Computed values

compound & case & functional & quadrupole coupling eQVzz/h of ¹⁴N [MHz] & net spin on the atom (in its Voronoi cell) [electrons] \\
\hline
2H-AlN & defect pair of a hafnium-for-aluminum substitution and a magnesium-for-aluminum substitution, charge +1, spin 1/2, about Cs symmetry, nucleus: N with 4 Al at 1.89 to 1.90 Å, 2.89 Å from the atom with the most spin & r2SCAN on HSE06 geometries & 0.45 & 0.068 \\